DFT results

Compound & Case & Theory & Remark & Energy relative to the antipolar Pbca film [meV per formula unit] \\
\hline
gallium-doped tetragonal ZrO2 (space group P42/nmc) with Ga on 6.25% of its cation sites and compensating vacancies on 1.56% of its O sites & Zr30Ga2O63 SQS supercell, one configuration, matched to the polar phase's (111) plane at -2% biaxial strain, own lowest-energy orientation & LDA & the same calculation in r2SCAN+rVV10 missed its lab check & -44.0 \\